Computed values

Calculations on NaCu3Te2 (R-3m) with r²SCAN (remark: doubtful: this method may have relaxed the cell to another structure than the given one) yield a computed band-gap energy of 0.6 eV.
Calculations on MoS2 (P-6m2) with GW (G₀W₀@r2SCAN) yield a computed band-gap energy of 1.5 eV.